Simulation summary

aragonite-type lanthanum borate
functional: r2SCAN
specific heat at constant volume at 298 K: 0.422 J/(g K)

Rb2Ge2S5 in C2/c, no. 15
functional: r2SCAN+rVV10
specific heat at constant volume at 298 K: 0.428 J/(g K)

BaBi2F8 in C2/m, no. 12
functional: r2SCAN
specific heat at constant volume at 298 K: 0.355 J/(g K)

Ca2ZnHfS5 in Cmc2_1, no. 36
functional: r2SCAN
specific heat at constant volume at 298 K: 0.425 J/(g K)

CaMg3(CO3)4 in R32, no. 155
functional: r2SCAN
specific heat at constant volume at 298 K: 0.857 J/(g K)

Cs2KCuF6 in Fm-3m, no. 225
functional: r2SCAN
specific heat at constant volume at 298 K: 0.463 J/(g K)

Mn3PdO8 in R-3m, no. 166
functional: r2SCAN+U+rVV10
specific heat at constant volume at 298 K: 0.515 J/(g K)

zinc hexafluorotitanate in R-3, no. 148
functional: r2SCAN
specific heat at constant volume at 298 K: 0.725 J/(g K)

K2Y4Cu4Se9 in C2/m, no. 12
functional: r2SCAN
specific heat at constant volume at 298 K: 0.327 J/(g K)

GdWO4Cl in C2/m, no. 12
functional: r2SCAN
specific heat at constant volume at 298 K: 0.314 J/(g K)

BaSiTeO6 in P312, no. 149
functional: r2SCAN
specific heat at constant volume at 298 K: 0.400 J/(g K)

BiSiF7 in P21
functional: r2SCAN
specific heat at constant volume at 298 K: 0.476 J/(g K)

La2W2O9 in P-1
functional: r2SCAN
specific heat at constant volume at 298 K: 0.313 J/(g K)

potassium tetratitanate in C2/m, no. 12
functional: r2SCAN
specific heat at constant volume at 298 K: 0.688 J/(g K)

Mg2Ti3O8 in C2/m
functional: r2SCAN
specific heat at constant volume at 298 K: 0.747 J/(g K)

Ni2P2Se3S3 in P1, no. 1
functional: r2SCAN+rVV10
specific heat at constant volume at 298 K: 0.429 J/(g K)

SrTc2O8 in R-3, no. 148
functional: r2SCAN
specific heat at constant volume at 298 K: 0.493 J/(g K)

KPaAs2 in R-3m, no. 166
functional: r2SCAN+rVV10
specific heat at constant volume at 298 K: 0.229 J/(g K)

CaGeS2 in Pmc2_1, no. 26
functional: r2SCAN
specific heat at constant volume at 298 K: 0.523 J/(g K)

NaTlAc2Te4 in P2/m, no. 10
functional: r2SCAN+rVV10
specific heat at constant volume at 298 K: 0.165 J/(g K)

NiTi3V2(PO4)6 in R3, no. 146
functional: r2SCAN+U
specific heat at constant volume at 298 K: 0.667 J/(g K)

Ba2Fe(BO3)2 in P-1, no. 2
functional: r2SCAN+U
specific heat at constant volume at 298 K: 0.429 J/(g K)

Mn2(HPO3)F2 in Pnma
functional: r2SCAN+U
specific heat at constant volume at 298 K: 0.689 J/(g K)

V2SiO4 in Fd-3m
functional: r2SCAN+U
specific heat at constant volume at 298 K: 0.615 J/(g K)